{"formula": "Hf5Ru6Zn", "sg": "Immm", "xc": "r2SCAN", "volume [Å³/atom]": 16}
{"formula": "monoclinic V6Ga7", "sg": "Cm", "xc": "r2SCAN", "volume [Å³/atom]": 15}
{"formula": "orthorhombic Gd2FeSbO7", "sg": "Imma", "xc": "r2SCAN+U", "volume [Å³/atom]": 12}
{"formula": "orthorhombic Ta2Nb3O12", "sg": "Pbcn", "xc": "r2SCAN", "volume [Å³/atom]": 18}
{"formula": "monoclinic Ba4Sr4Ca3", "sg": "C2/m", "xc": "r2SCAN", "volume [Å³/atom]": 56}
{"formula": "triclinic BaPdH2Cl8", "sg": "P-1", "xc": "r2SCAN+rVV10", "volume [Å³/atom]": 22}
{"formula": "monoclinic Ba2Pd6AlGe", "sg": "C2/m", "xc": "r2SCAN", "volume [Å³/atom]": 22}
{"formula": "monoclinic Fe4OF7", "sg": "Cm", "xc": "r2SCAN+U", "volume [Å³/atom]": 12}
{"formula": "cubic V6SiAs", "sg": "Pm-3", "xc": "r2SCAN", "volume [Å³/atom]": 13}
{"formula": "orthorhombic FeOF", "sg": "Pnma", "xc": "r2SCAN+U", "volume [Å³/atom]": 12}
{"formula": "orthorhombic Cu5Al2", "sg": "Cccm", "xc": "r2SCAN", "volume [Å³/atom]": 13}
{"formula": "cubic Fe5Co24", "sg": "I-43m", "xc": "r2SCAN", "volume [Å³/atom]": 11}
{"formula": "orthorhombic La3In4", "sg": "Immm", "xc": "r2SCAN", "volume [Å³/atom]": 32}
{"formula": "tetragonal Cs2PtCl4F2", "sg": "I4/mmm", "xc": "r2SCAN+rVV10", "volume [Å³/atom]": 27}
{"formula": "monoclinic EuTc(PO4)2", "sg": "C2/m", "xc": "r2SCAN", "volume [Å³/atom]": 13}
{"formula": "orthorhombic MnCuAs", "sg": "Pnma", "xc": "r2SCAN", "volume [Å³/atom]": 15}
{"formula": "monoclinic Ca2Rh2Al3", "sg": "C2/m", "xc": "r2SCAN", "volume [Å³/atom]": 20}
{"formula": "tetragonal La2Ir4GaAs3", "sg": "P-4m2", "xc": "r2SCAN", "volume [Å³/atom]": 19}
{"formula": "Mg2HfZr", "sg": "P4mm", "xc": "r2SCAN", "volume [Å³/atom]": 23}
{"formula": "AuSn2SeS3", "sg": "R-3m", "xc": "r2SCAN+rVV10", "volume [Å³/atom]": 25}
{"formula": "AgAlGeO4", "sg": "I-4", "xc": "r2SCAN", "volume [Å³/atom]": 14}
{"formula": "tetragonal ordered Ti3In0.75Al0.25", "sg": "P4/mmm", "xc": "r2SCAN", "volume [Å³/atom]": 18}
{"formula": "monoclinic Rb2HoTmS4", "sg": "P2/m", "xc": "r2SCAN+rVV10", "volume [Å³/atom]": 26}
{"formula": "Li2ZnW2O8", "sg": "P-1", "xc": "r2SCAN", "volume [Å³/atom]": 10}
{"formula": "tetragonal LaCrRuP2", "sg": "I-4m2", "xc": "r2SCAN", "volume [Å³/atom]": 18}
{"formula": "RuW2Se4", "sg": "P-1", "xc": "r2SCAN", "volume [Å³/atom]": 22}
{"formula": "monoclinic Pt2B", "sg": "P21/c", "xc": "r2SCAN", "volume [Å³/atom]": 13}
{"formula": "Ba2NiIn", "sg": "Cm", "xc": "r2SCAN+rVV10", "volume [Å³/atom]": 39}
{"formula": "Hf4Rh7Ge6", "sg": "Im-3m", "xc": "r2SCAN", "volume [Å³/atom]": 16}
{"formula": "cubic Cs2TlRuCl6", "sg": "Fm-3m", "xc": "r2SCAN+rVV10", "volume [Å³/atom]": 30}
{"formula": "orthorhombic LaPbH", "sg": "Cmcm", "xc": "r2SCAN", "volume [Å³/atom]": 22}
{"formula": "Nb4WGe3", "sg": "I4/mcm", "xc": "r2SCAN", "volume [Å³/atom]": 16}